First-principles data

a shorted capacitor of polar (Pca21) Hf0.5Zr0.5O2 (111) between Ir(111) electrodes, 6 cation planes thick, ordered alloy, fcc Ir strained to fit the film, abrupt single-domain model, polarization counted from cubic fluorite, with 1/2 O added for each outermost cation at its top interface, polarized toward the top interface by r²SCAN+rVV10 (remark: not checked against measurements) → out-of-plane polarization at the film center normalized to the bulk value 119 %